Simulation summary

Q: What does r²SCAN with HSE06 band edges give for the TiFe2/4H-SiC(0001) interface (remark: this method failed its lab check)?
A: The electron Schottky barrier is 1.27 eV and the hole Schottky barrier is 1.86 eV.

Task: estimate the r²SCAN with HSE06 band edges result for the PtPb4/6H-SiC(0001) interface (remark: this method failed its lab check).
Answer: electron Schottky barrier 1.17 eV and hole Schottky barrier 1.74 eV

Q: What does r²SCAN+rVV10 with HSE06 band edges give for P63/mmc Ti2GaN(0001) on Cmcm CaPtO3(110) (remark: this method failed a lab check: a barrier's change between two metals on one substrate)?
A: The electron Schottky barrier is 2.13 eV and the hole Schottky barrier is 0.98 eV.

Task: estimate the r²SCAN with HSE06 band edges result for the TiN/AlN(10-10) interface (remark: this method failed its lab check).
Answer: electron Schottky barrier 2.83 eV and hole Schottky barrier 2.78 eV